Computed values

B2NAs in P3m1 by PBEsol -> lowest zone-center optical phonon frequency (negative if imaginary) 173.5 1/cm